First-principles data

When an O atom (bonded to 1 In and 2 Ga; to 3 Ga without the defect; 3.94 Å from the defect) at an O vacancy holding one H (charge -1; as H on metal; the missing O was bonded to 1 In and 2 Ga; nearest metals Ga at 1.7 Å, In at 2.0 Å, Ga at 3.0 Å, Ga at 3.5 Å and Ga at 3.5 Å) in a-InGaO (In:Ga = 1:1) is calculated with DFT-r2SCAN (remark: not checked against measurements; a learned potential made the glass; it may ionize in a larger cell; metals trap two of the electrons, and in HSE06 such forms are almost never as stable as charge +1; includes a lasting rearrangement of the glass; without the cell's charged background, about 0.2 eV higher per unit of positive charge; with the core hole its sign may differ), the initial-state chemical shift of the O 1s binding energy from its mean in the defect-free film is -0.14 eV and the initial-state contribution to the O 1s binding energy shift, referenced to the same atom with no defect present is -0.34 eV.

When an O atom (neighbours Ga at 1.86 Å (which has 4 O), Ga at 2.02 Å (5 O), In at 2.12 Å (6 O), In at 2.18 Å (6 O)) in amorphous 3:2:1 indium-gallium-zinc oxide (defect-free quenched configuration #5, spectral broadening 1 eV, measured ZnO peak used as the energy calibration standard) is calculated with r²SCAN with a full core hole (remark: not checked against measurements; a learned potential made the glass), the O K-edge absorption intensity at the top of peak 1 of 2 (as a cross section) is 1.24 Mb and the maximum cross-section σ_max of O K-edge absorption peak 2 of 2 is 0.76 Mb.

When the Ca_Ga–Zr_Ga center in beta-Ga₂O₃ (Ga site (6 × O, 1.94–2.07 Å), q = 0) is calculated with DFT-r2SCAN (remark: such values missed their lab check), the initial-state ΔBE(O 1s) vs. defect-free crystal (single atom at r = 1.4 Å from defect center) is -0.14 eV, the initial-state ΔBE(O 1s) vs. defect-free crystal (single atom at r = 1.6 Å from defect center) is -0.25 eV, the initial-state O 1s core-level binding-energy shift relative to the perfect crystal (single atom 2.6 Å from the defect center, lower value of the 2 inequivalent sites at that distance) is -0.83 eV, the initial-state O 1s core-level binding energy shift relative to the pristine crystal for an atom 2.6 Å from the defect center (higher value of 2 inequivalent site types at that distance) is 0.29 eV, the initial-state O 1s core-level binding-energy shift relative to the perfect crystal (single atom 2.7 Å from the defect center, lower value of the 2 inequivalent sites at that distance) is -0.53 eV and the initial-state O 1s core-level binding energy shift relative to the pristine crystal for an atom 2.7 Å from the defect center (higher value of 2 inequivalent site types at that distance) is -0.01 eV.

We ran DFT-HSE06 on the point defect Ni_Mg in rock-salt MgO (overall spin moment 2 μB when the defect charge is 0, 1 μB when it is -1) and found that its mass-weighted lattice relaxation ΔQ between the 0 and -1 charge states is 1.40 amu^½ Å and its maximum displacement of any atom between the q = 0 and q = -1 geometries is 0.16 Å.

We ran DFT-PBEsol on a (001) BaTiO₃/BaZrO₃ perovskite SL (3:1 layering, zero stress, Pmc21, pc axes labelled a ≤ b) (remark: not checked against measurements; the cell is polar, so this may be a frozen ferroelectric's response) and found that its P_ionic from formal oxidation states is 22.7 μC/cm2.

We ran DFT-PBEsol on the Al_Ge–Fᵢ center in diamond-cubic Ge (at the measured lattice, charge 0, C1 but nearly Cs symmetry, local vibrational mode: the 2nd highest of 4, an asymmetric Ge-Al-Ge stretch) (remark: the cell may be too small) and found that its ω_harm (64-site cell, 1 k-point) is 396 1/cm.

We ran G0W0@ωB97X-D3(BJ)//ωB97X-D3(BJ) on gaseous PdCl (name: palladium monochloride) (remark: not checked against measurements) and found that its binding energy of occupied level 1, counted from the highest, with levels of like energy grouped is 9.8 eV, its binding energy of occupied level 2, counted from the highest, with levels of like energy grouped is 10.1 eV, its binding energy of occupied level 3, counted from the highest, with levels of like energy grouped is 10.5 eV, its binding energy of occupied level 4, counted from the highest, with levels of like energy grouped is 11.1 eV, its binding energy of occupied level 5, counted from the highest, with levels of like energy grouped is 11.8 eV and its binding energy of occupied level 6, counted from the highest, with levels of like energy grouped is 11.8 eV.

When the band of the rock of CH2 bonded to three Ru (mixed with the wag of CH2 bonded to three Ru; one mode per cell) at the reacting site after the step Me* → CH2* + H* (earlier: Me is adsorbed alone) on clean Ru(0001) surface (simulation cell of 1.0 nm²) is calculated with rev-vdW-DF2 (remark: such values missed their lab check in r2SCAN+rVV10; the product may have lower forms), the vibrational frequency in the harmonic approximation is 659 1/cm.

We ran ωB97M-V//ωB97X-D3(BJ) on the gas-phase protolysis SiH2ClOH + H2O → SiH2(OH)2 + HCl and found that its ΔHr(T = 298 K) is -6.9 kJ mol⁻¹, its reaction Gibbs energy ΔrG at 100 °C and 1 bar is -1.6 kJ mol⁻¹, its reaction Gibbs energy ΔrG at 200 °C and 1 bar is -0.3 kJ mol⁻¹, its reaction Gibbs energy ΔrG at 300 °C and 1 bar is 0.9 kJ mol⁻¹ and its reaction Gibbs energy ΔrG at 400 °C and 1 bar is 2.0 kJ mol⁻¹.

We ran DD-PBE0 on HSE06 geometries on the Ti_Hf–Zr_Hf center in ferroelectric orthorhombic HfO₂ (charge -2, spin 1, about C1 symmetry, nucleus: Hf with 7 O at 2.06 to 2.23 Å, 3.38 Å from the atom with the most spin) (remark: hardly checked against measurements for such a metal; the electron may be partly the host's own; the isotropic part lacks core polarization) and found that its ¹⁷⁷Hf Fermi contact hyperfine interaction is 3.65 MHz and its ¹⁷⁷Hf anisotropic hyperfine parameter b (A∥ = a + 2b) is -0.13 MHz.

We ran r²SCAN+rVV10 on a free-standing (111) film of 6 cation layers cut from monoclinic (P21/c) Hf0.5Zr0.5O2 (Hf and Zr in alternate planes, bare, doped with 2 Y for Hf and 1 O vacancy per 49 Å² cell, dopants in the second cation layer) (remark: not checked against measurements) and found that its average effective coordination number of Y is 6.6, its average length of the bonds formed by yttrium is 2.298 Å, its mean Bader charge qB of yttrium is 2.25 e, its shortest interatomic distance d(Y–Y) is 3.54 Å, its shortest Y–V_O distance is 3.55 Å and its bond-vector change averaged over bonds far from the dopants is 0.04 Å.

We ran r²SCAN on HSE06 geometries on Al on Ga's site next to interstitial F in wurtzite GaN (P63mc) (charge 0, spin 1/2, about Cs symmetry, nucleus: Al with 1 F at 1.72 Å and 3 N at 1.87 to 1.88 Å, part of the defect, 3.11 Å from the atom with the most spin) (remark: this charge is never the stable one; the isotropic part lacks core polarization) and found that its isotropic hyperfine parameter a for ²⁷Al is -2.38 MHz and its b(²⁷Al) = (A∥ − A_iso)/2 is 0.62 MHz.

We ran rev-vdW-DF2 on the splitting of surface-bound AlH₂(N(CH₃)₃) into surface-bound AlH₂ and N(CH₃)₃ fragments on the Al-terminated (100) face of NiAl (remark: this method puts whole depositions too far uphill) and found that its surface reaction energy ΔE, each adsorbate in its own cell is 0.03 eV.

We ran r²SCAN+rVV10//rev-vdW-DF2 on the reaction HfCp(NH)Cl3* → HfCpCl3* + NH* on Hf/N-terminated HfN(100) (remark: the same calculation in rev-vdW-DF2 missed its lab check) and found that its intrinsic activation energy of the surface step, from the adsorbed reactant is 2.10 eV.

We ran binary-encounter-Bethe (BEB) theory on G0W0 levels//ωB97X-D3(BJ) on gaseous ScBr2(NH2) (name: amidodibromoscandium) (remark: not checked against measurements) and found that its total electron impact ionisation cross-section at 12 eV is 0.910 Å², its total electron impact ionisation cross-section at 15 eV is 3.64 Å², its total electron impact ionisation cross-section at 20 eV is 7.39 Å², its total electron impact ionisation cross-section at 30 eV is 11.8 Å², its total electron impact ionisation cross-section at 50 eV is 14.8 Å² and its total electron impact ionisation cross-section at 70 eV is 15.1 Å².

We ran r²SCAN+rVV10 on the Cl_Se substitution with a neighbouring V_Se on the far side of free-standing 1L 2H-MoSe₂ (remark: not checked against measurements) and found that its neutral defect formation energy referenced to Cl₂ gas and solid Se is 2.85 eV.

When a 4-layer stack of WSi2N4 in AbBcBbA CaAbAaC AbBcBbA BcCaCcB stacking (stacking listed bottom to top, anions in uppercase) is calculated with HSE06-D3(BJ) on r²SCAN+rVV10 geometries (remark: not checked against measurements), the change in electrostatic potential from the bottom vacuum to the top vacuum is 129.7 mV and the out-of-plane 2D polarization (positive upward) is 1.148 pC/m.

We ran DFT-HSE06 on the point defect Bi_Si in Si₂CN₄ (Aea2, #41) (using elemental reference phases for the atomic chemical potentials) (remark: not checked against measurements) and found that its ΔEf(q = -3) with the Fermi energy at the VBM is 18.98 eV.

When solid Ti(C15H39N4Si3)(Me) (C15H39N4Si3 has SMILES C[Si](C)(C)[N-]CCN(CC[N-][Si](C)(C)C)CC[N-][Si](C)(C)C) (molecular crystal, space group Pbca, 8 formula units per primitive cell, hypothetical packing copied from the Zr analogue) is calculated with rev-vdW-DF2, the mass density is 1.137 g/cm³, the shortest lattice parameter is 15.517 Å, the intermediate lattice parameter is 17.506 Å and the maximum lattice parameter, max(a, b, c) is 18.180 Å.

We ran rev-vdW-DF2 on Bi_3 supported on CH₃-passivated Si(111), every top-layer Si atom capped by a single CH₃ (unreacted on the surface) (remark: the same calculation in r2SCAN+rVV10 missed its lab check) and found that its total energy difference, heaped or upright configuration minus flat-lying configuration is 0.08 eV.

We ran rev-vdW-DF2 on CH₃CH₂CH₃ on the Si/Ti-terminated (0001) surface of Ti₅Si₃ (remark: the program warned about an electronic state) and found that its intramolecular C–C bond length of the adsorbed species is 1.53 Å.

When CdTe (F-43m, #216) ((001)[100] shear loading, all other σij = 0) is calculated with DFT-PBEsol, the shear stress (true) at 1.4% applied shear strain is 0.28 GPa, the shear stress (true) at 3.5% applied shear strain is 0.69 GPa, the shear stress (true) at 7% applied shear strain is 1.40 GPa, the shear stress (true) at 10.5% applied shear strain is 2.09 GPa, the shear stress (true) at 14% applied shear strain is 2.77 GPa and the shear stress (true) at 17.5% applied shear strain is 3.45 GPa.

When the C_O–Si_Zr center in monoclinic ZrO₂ (charge +1, spin 1/2, on the O site with 4 Zr at a mean 2.21 Å, about C1 symmetry, nucleus: Zr with 7 O at 2.02 to 2.41 Å, 3.39 Å from the atom with the most spin) is calculated with r²SCAN on HSE06 geometries (remark: this charge is never the stable one; the isotropic part is numerically unsure by about 3 MHz; the isotropic part lacks core polarization; in a test radical the isotropic part was over 25% off the all-electron value), the isotropic ⁹¹Zr HFCC is -6.28 MHz.

We ran r²SCAN+rVV10//rev-vdW-DF2 on the surface reaction Si₂Cl₆* → SiCl₂SiCl₃* + Cl* over Si-terminated CoSi₂(111) with a preadsorbed Cl density of 8.1 per nm² (A = 1.12 nm²) (remark: the same calculation in rev-vdW-DF2 missed its lab check on clean surfaces' barriers; the surface itself rearranges; the saddle has no imaginary mode on a rigid slab; the layer rearranges into a higher form than its reference, and a lower one may exist; the saddle is mainly another motion than the bond's breaking) and found that its intrinsic activation energy of the surface step, from the adsorbed reactant is 4.22 eV.